Simulation summary

Task: estimate the r²SCAN+D3(BJ) result for hexagonal WTiMo2S8 in P-6m2 (remark: without LO-TO splitting).
Answer: highest optical phonon frequency at Γ 466 cm^-1

Task: estimate the LDA result for CaYAsS in R3m.
Answer: ΔH<sub>f</sub> -2.00 eV/atom